monoclinic ZrO₂ in P2₁/c, No. 14, Ga_Zr–Ta_Zr pair, charge -1, spin 1/2, about C1 symmetry, nucleus: Zr with 7 O at 2.06 to 2.33 Å, 3.27 Å from the atom with the most spin | hybrid DFT (HSE06) (remark: hardly checked against measurements for such a metal; the isotropic part lacks core polarization) | axial hyperfine parameter b of ⁹¹Zr (defined by A∥ = a + 2b): 1.70 MHz